rev-vdW-DF2 predicts that Hf(NH2)Br2* → Hf(NH2)Br* + Br* on Hf/N-terminated HfN(100) has a d_TS(Hf-Br), breaking bond of 3.43 angstrom, a ν‡ (magnitude of the imaginary frequency, fixed slab) of 39 1/cm, a net Bader charge of the adsorbate at the transition state of -0.79 e and a ΔZPE‡ (forward) of -0.01 eV.